Mg2CdZn2S5 [Imm2] by r²SCAN+D3(BJ)-ATM → mean atomic volume 22 Å3/atom
tetragonal Al<sub>4</sub>CuNi<sub>3</sub> [P4/mmm, #123], -1.5% uniaxial deformation along [001] by DFT (PBEsol) → average transverse strain 0.551 %
tetragonal AlAg<sub>2</sub>YH<sub>8</sub> [I-4, #82] by DFT (PBEsol) → theoretical band gap 0.4 eV
monoclinic InScO<sub>3</sub> [Cc, #9] by MACE-MPA-0 (machine-learned potential) → frequency of the lowest Γ-point optical mode (negative values denote imaginary frequencies) 89.25 cm-1
rhombohedral ordered K<sub>0.5</sub>Na<sub>0.5</sub>O<sub>4</sub>I [R-3m, #166] by DFT (PBEsol) → mean atomic volume 17 Å3/atom
tetragonal Al<sub>2</sub>YLaO<sub>6</sub> [I-42m, #121], -0.8% uniaxial deformation along [100] by DFT (PBE) → total energy per atom referenced to zero strain 0.677 meV atom⁻¹, longitudinal stress in uniaxial tension (+) or compression (−) -2.305 GPa
rhombohedral Al<sub>2</sub>Cu<sub>3</sub>Co<sub>2</sub> [R3m, #160], -1% (0001) biaxial strain by DFT (PBEsol) → lattice parameter along the a axis 2.583 Å, lattice parameter c 42.93 Å, ρ<sub>calc</sub> 7.277 g cm⁻³, mean NN distance 2.503 Å, minimum first-shell distance around Co 2.426 Å, maximum first-shell Co–neighbour separation r<sub>max</sub> 2.583 Å
rhombohedral BAlAsSb [R3m, #160], under an applied pressure of 4 GPa by DFT (PBEsol) → electronic density of states near the Fermi level (within about 0.2 eV) 0.321 states/eV per atom
orthorhombic Sn<sub>2</sub>CSe<sub>6</sub> [C222, #21], under an applied pressure of 3 GPa by DFT (PBE) → mean atomic volume 31 Å3/atom
monoclinic ordered Mg<sub>0.5</sub>Zn<sub>0.5</sub>SiN<sub>2</sub> [Pc, #7], [010], [001] shear strain component = +3.6% by PET-MAD-S 1.6 (machine-learned potential) → total energy per atom referenced to zero strain 4.899 meV atom⁻¹, τ 4.184 GPa
TiTaRu2 [P4/mmm] by r2SCAN meta-GGA → electronic density of states near the Fermi level (within about 0.2 eV) 0.750 states/eV per atom, Fermi-surface average of v<sub>F</sub> 3.294 10⁵ m/s
CsSnClI2 [P4/mmm] by DFT-LDA → theoretical band gap 0.4 eV